Calculated properties

r2SCAN+rVV10 run on Li2SnGeS4 (space group Fmm2) finished: computed Eg = 1.95 eV
r2SCAN run on PdAsTe (space group P213) finished: computed Eg = 0.00 eV
HSE06 run on CsHBr2 (space group I4/mcm) finished: computed Eg = 5.82 eV
HSE06 run on BiAsTeS2 (space group R3m) finished: computed Eg = 0.99 eV
r2SCAN run on LiMg2Si (space group F-43m) finished: computed Eg = 0.00 eV
r2SCAN run on N-phase sodium niobate finished: computed Eg = 3.32 eV; vs expt.: NaNbO3 (Pbcm): band gap = 3.4 eV (approximate typical value)
HSE06 run on Na4Mg5Se5Cl4 (space group Pmn21) finished: computed Eg = 3.31 eV
HSE06 run on Cu2P2SeS (space group Cc) finished: computed Eg = 1.57 eV
r2SCAN run on LaSbO2Cl2 (space group Pm) finished: computed Eg = 2.48 eV
r2SCAN run on Ca2Au3 (space group I4/mmm) finished: computed Eg = 0.00 eV
r2SCAN run on skutterudite iridium triarsenide finished: computed Eg = 0.39 eV
GW (G₀W₀@r2SCAN) run on KAlTiO4 (space group Pnn2), start: r²SCAN finished: computed Eg = 7.67 eV
DD-r2SCANH with spin-orbit coupling run on TlCl (space group Pm-3m) finished: computed Eg = 2.82 eV; vs expt.: band gap = 3.25 eV (CsCl structure, 4.2 K, indirect, X6+ to R6-)
r2SCAN run on Ba2BiSnO6 (space group Fm-3m) finished: computed Eg = 0.00 eV
an optimally tuned hybrid with spin-orbit coupling run on sodium tellurite (Na2TeO3) (space group P21/c) finished: computed Eg = 5.32 eV
HSE06 run on barium tritelluride (BaTe3) (space group P-421m) finished: computed Eg = 1.50 eV